Computed values

Compound  Symmetry  System  Functional  Remark  Result
Mo  Im-3m  in hydrostatic tension  DFT (r2SCAN)  past the first instability in r2SCAN  dilatation (V − V0)/V0 at mean linear strain εm = 6% 19.1 %; dilatation (V − V0)/V0 at mean linear strain εm = 8% 26.0 %; dilatation (V − V0)/V0 at mean linear strain εm = 10% 33.1 %; dilatation (V − V0)/V0 at mean linear strain εm = 12% 40.5 %; dilatation (V − V0)/V0 at mean linear strain εm = 14% 48.2 %; dilatation (V − V0)/V0 at mean linear strain εm = 16% 56.1 %
the gas-phase ion-pair formation e⁻ + HfF(NMe2)2 → HfF(NMe2)⁺ + NMe2⁻ + e⁻  -  -  r2SCAN-D4//ωB97X-D3(BJ)  not checked against measurements  thermochemical onset at 0 K 9.78 eV